Calculated properties

Q: What does r2SCAN+U give for MgV2Si4O10(OH)F in P1?
A: The shear modulus G is 27 GPa and the elastic modulus is 70 GPa.

Q: What does r2SCAN+U give for geikielite (MgTiO3) in R-3?
A: The shear modulus G is 96 GPa and the elastic modulus is 244 GPa.

Q: What does r2SCAN+rVV10 give for KTaW8Se6S12 in P63/mmc?
A: The shear modulus G is 24 GPa and the elastic modulus is 58 GPa.

As measured, HfN (cubic, Fm-3m) has a shear modulus of 202 GPa. As measured, HfN (rock salt, Fm-3m) has a Young's modulus of 498 GPa (orientation average from single-crystal elastic constants).
Q: What does r²SCAN give for hafnium(III) nitride in P63/mmc?
A: The shear modulus G is 190 GPa and the elastic modulus is 463 GPa.

Q: What does r2SCAN+rVV10 give for Si5Se in Cmcm?
A: The shear modulus G is 38 GPa and the elastic modulus is 92 GPa.

Q: What does r²SCAN give for maleevite (BaSi2B2O8)?
A: The shear modulus G is 60 GPa and the elastic modulus is 142 GPa.

Task: estimate the r²SCAN result for TaRu8Rh19 in P3m1.
Answer: shear modulus G 154 GPa and elastic modulus 393 GPa

Task: estimate the r²SCAN result for RbAlO2 in I-42d.
Answer: shear modulus G 30 GPa and elastic modulus 79 GPa

Q: What does r²SCAN give for Fe6CoAu2 in Immm?
A: The shear modulus G is 59 GPa and the elastic modulus is 159 GPa.

Task: estimate the r²SCAN result for CuAlSi2P4 in I-4.
Answer: shear modulus G 62 GPa and elastic modulus 156 GPa

Q: What does r2SCAN+U give for tungstia in P21/c?
A: The shear modulus G is 46 GPa and the elastic modulus is 120 GPa.

In the lab, As4O6 (amorphous) shows a shear modulus of 4.5 GPa and a Young's modulus of 11.9 GPa.
Q: What does r2SCAN+rVV10 give for As4O6 in Cmcm?
A: The shear modulus G is 5 GPa and the elastic modulus is 11 GPa.

Q: What does r²SCAN give for Ni2PdPt2 in R-3m?
A: The shear modulus G is 88 GPa and the elastic modulus is 231 GPa.

Q: What does r²SCAN give for RhIn2 in P4/mmm?
A: The shear modulus G is 47 GPa and the elastic modulus is 124 GPa.

Task: estimate the r2SCAN+rVV10 result for BiAl(BO3)2 in R-3.
Answer: shear modulus G 82 GPa and elastic modulus 213 GPa

Q: What does r²SCAN give for VFePt2 in P4/mmm?
A: The shear modulus G is 120 GPa and the elastic modulus is 309 GPa.

Task: estimate the r2SCAN+rVV10 result for BaNiO2 in Cmcm.
Answer: shear modulus G 46 GPa and elastic modulus 119 GPa

Q: What does r²SCAN give for Ni2Pt3Ag2 in I4/mmm?
A: The shear modulus G is 65 GPa and the elastic modulus is 175 GPa.

Task: estimate the r²SCAN result for TiAlGe in Cmcm.
Answer: shear modulus G 84 GPa and elastic modulus 203 GPa

Task: estimate the r²SCAN result for Sc18Co8Ga4GeSi in P4/mmm.
Answer: shear modulus G 50 GPa and elastic modulus 126 GPa

Task: estimate the r2SCAN+rVV10 result for Pa2CBr in R-3m.
Answer: shear modulus G 68 GPa and elastic modulus 168 GPa

Q: What does r²SCAN give for Y3InS6 in Ia-3?
A: The shear modulus G is 26 GPa and the elastic modulus is 69 GPa.

Q: What does r²SCAN give for ScHf2InN in P4/mmm?
A: The shear modulus G is 44 GPa and the elastic modulus is 119 GPa.

Task: estimate the r2SCAN+rVV10 result for SnGe5 in P-1.
Answer: shear modulus G 48 GPa and elastic modulus 115 GPa

Q: What does r²SCAN give for Hf4Ta2Mo4Pb3 in P4/mmm?
A: The shear modulus G is 31 GPa and the elastic modulus is 84 GPa.

Q: What does r2SCAN+rVV10 give for Sr2Si5N8 in Cc?
A: The shear modulus G is 101 GPa and the elastic modulus is 253 GPa.

Q: What does r²SCAN give for NiThN2 in I4/mcm?
A: The shear modulus G is 89 GPa and the elastic modulus is 231 GPa.

Task: estimate the r²SCAN result for HfZr2Pd3 in P4mm.
Answer: shear modulus G 50 GPa and elastic modulus 135 GPa

Q: What does r2SCAN+rVV10 give for beta-Zn(OH)Cl?
A: The shear modulus G is 14 GPa and the elastic modulus is 39 GPa.

Q: What does r²SCAN give for Ta4MoFe in P4/mmm?
A: The shear modulus G is 85 GPa and the elastic modulus is 225 GPa.

Task: estimate the r²SCAN result for Fe2Co in P-3m1.
Answer: shear modulus G 114 GPa and elastic modulus 286 GPa

Task: estimate the r²SCAN result for yttrium orthoborate in R-3c.
Answer: shear modulus G 59 GPa and elastic modulus 157 GPa